Simulation summary

Compound	Symmetry	Theory	Result
Li3Rh4B4	P-1, No. 2	r2SCAN meta-GGA	volume 12.8 A^3/atom
K2Ni3Te4	Fmmm, No. 69	r2SCAN meta-GGA	net spin moment 0.00 μB per atom
Cs2InSnBr6	P4/mmm, No. 123	r2SCAN+rVV10	net spin moment 0.00 μB per atom
EuAsO4	I41/a, No. 88	the free ion's multiplets	μ_eff (free f ion, 300 K) 3.1 μ_B